Within DFT-HSE06, the O interstitial (O(i)) in β-Si3N4 (P63/m) (charge +1, spin 1/2, about C1 symmetry, nucleus: N with 1 O at 1.30 Å and 2 Si at 1.80 Å, with the most spin) is found to have a ¹⁴N isotropic hyperfine coupling constant of 28.5 MHz, a nitrogen-14 anisotropic hyperfine parameter (A∥ − a)/2 of 33.0 MHz, a ¹⁴N nuclear quadrupole coupling constant of 4.37 MHz, a quadrupole asymmetry parameter of 0.79, a Voronoi spin population of the atom of 0.580 electrons and a local s-channel spin population (PAW-sphere projection) of 0.017 electrons.